Compound  Symmetry  System  Functional  Remark  Result
Si(001)-(2×1):H at an in-plane strain of −3.0%  -  reaction PH3(g) + H* → PH2* + H2(g) (exchange with a surface group; the two bonds swap partners) at a surface Si atom, surface cell area 2.22 nm²  transition-state theory on RPBE//r2SCAN+rVV10  not checked against measurements  log10 of the reaction rate per free site in s⁻¹ from the gas at 1 Torr and 400 °C -14.6; log10 of the reaction rate per free site in s⁻¹ from the gas at 1 Torr and 600 °C -10.6; log10 of the reaction rate per free site in s⁻¹ from the gas at 1 Torr and 800 °C -8.0; log10 of the reaction rate per free site in s⁻¹ from the gas at 1 Torr and 1000 °C -6.1
oxygen interstitial in a-InGaZnO₄  -  site relaxing to a peroxide at q = 0, d(O–Zn) = 1.94 Å and d(O–In) = 2.19 Å on the first O, d(O–In) = 2.16, 2.20, 2.30 Å on the second  HISS  a learned potential made the glass; not checked against measurements, and a related check on crystals missed; a single hole may be bound too weakly; one site in one model  correlation energy U including structural relaxation -0.55 eV
cubic diamond (carbon)  -  Ge_{C}-v_{C}, net spin moment: 1 μB for charge +1, 2 μB for charge 0  HISS  from an extrapolated curve; such barriers missed their lab check, and real ones can be far lower  height of the crossing point above the initial-state minimum in the configuration coordinate diagram, hole capture at q = 0 0.38 eV
HCHO* → HCO* + H* on the Mo/N-terminated β-Mo₂N(001) surface  -  -  r2SCAN+rVV10//rev-vdW-DF2  the same calculation in rev-vdW-DF2 missed its lab check  Ea from the adsorbed reactant 0.42 eV; ETS relative to the gas-phase reactant -2.12 eV
HfO₂, polar orthorhombic Pca21 structure, O sublattice 4.69% vacant with no charge compensation  -  stress-free Hf₃₂O₆₁ cell, monodomain, 1 = long axis, 3 = polarization direction with fluorite as the nonpolar reference  DFT-LDA  not checked against measurements  elastic tensor component C44 94 GPa; elastic tensor component C55 101 GPa; elastic tensor component C66 143 GPa
surface dissociation of adsorbed B2 to 2 adsorbed B atoms on the silicon-terminated (111) facet of NiSi₂  -  -  RPBE//rev-vdW-DF2  not checked against measurements  reaction energy at infinite separation of the adsorbed species 0.99 eV
3C-SiC:B (F-43m, [B] = 1.5×10²¹ cm⁻³, 3.12% of C sites)  -  periodically repeated neutral dopants, lattice constants fixed at the undoped r2SCAN values, no SOC  r2SCAN meta-GGA  not checked against measurements  CBM weight on B 1.0 %; spin splitting at the bottom of the conduction band (E_minority − E_majority) 0.003 eV
AcOOH-mediated oxidation of the silicon model compound SiH(OH)₂–SiH₃ at its Si–Si bond in water  -  3 extra explicit H2O, [etchant] = 1 M, multistep oxidation pathway  PBE0-D3(BJ)/SMD//B3LYP-D4  this method missed its lab check  ΔG‡ at 25 °C (maximum rise in G from the reactants or any prior minimum) 64.0 kJ/mol; log10 of the pseudo-first-order Eyring rate constant per bond in s⁻¹ at 25 °C and 1 mol/L etchant 1.6
monoclinic hafnium oxide  P2₁/c  Mg_{Hf}, charge -1, spin 1/2, about C1 symmetry, nucleus: O with 2 Hf at 2.16 to 2.23 Å and 1 Mg at 2.17 Å, with the most spin  DD-PBE0 on HSE06 geometries  this charge is never the stable one  isotropic ¹⁷O HFCC -42.3 MHz; ¹⁷O dipolar hyperfine coupling T (A∥ = a_iso + 2T) -125 MHz; electric quadrupole interaction constant eQV_zz/h of O-17 -14.8 MHz; atomic spin population (Voronoi partitioning) 0.853 electrons
clean Ru(0001)  -  MoO2Cl2 adsorbed on a full inhibitor layer of aniline (bound by aniline → C6H6N* + ½ H2; 1.9 per nm²), less one molecule per cell,, 1.57 nm² surface unit cell  optB88-vdW//r2SCAN+rVV10  not checked against measurements  ΔE_ads for the molecularly adsorbed state (negative = stable) -2.60 eV
α-quartz SiO2  P3221  Se on O's site, charge -1, spin 1/2, about C1 symmetry, nucleus: O with 2 Si at 1.60 to 1.69 Å, 1.69 Å from the atom with the most spin  PBEsol on HSE06 geometries  this charge is never the stable one  isotropic ¹⁷O HFCC -99.9 MHz; ¹⁷O dipolar hyperfine coupling T (A∥ = a_iso + 2T) -15.9 MHz; electric quadrupole interaction constant eQV_zz/h of O-17 -3.93 MHz; atomic spin population (Voronoi partitioning) 0.113 electrons
single Al atom adsorbed at the B step edge (triangular microfacet) of Co(0001)  -  -  transition-state theory on r2SCAN+rVV10 with RPBE's prefactor  this method missed its lab check on barriers; only a scale, as the barrier is under 3 kT  terrace hopping rate per path at 250 °C 1.2e+11 s⁻¹; terrace hopping rate per path at 400 °C 2.2e+11 s⁻¹